We ran mBEEF on AcK2SbTe4 (space group P2/m, no. 10) and found that its electron effective mass is 0.25 m_0. When Cd4HgSSe4 (space group R3m, no. 160) is calculated with HSE12s, the electron effective mass is 0.10 m_0. We ran LDA on TiLa2SrO6 (space group R-3, no. 148) (remark: doubtful) and found that its electron effective mass is 1.80 m_0. When YNa2CsCl6 (space group R3, no. 146) is calculated with LDA (remark: doubtful), the electron effective mass is 1.01 m_0. When Bi2Sr3O4Te2 (space group R-3m, no. 166) is calculated with HSE06+D3(BJ), the electron effective mass is 0.47 m_0. We ran PBEsol on TlRbO2 (space group R-3m, no. 166) and found that its electron effective mass is 0.27 m_0. We ran r²SCAN+D3(BJ) on GeAlSbSe (space group P3m1) (remark: doubtful) and found that its electron effective mass is 0.39 m_0. We ran r²SCAN on Mg2YSbO6 (space group R-3) and found that its electron effective mass is 0.44 m_0.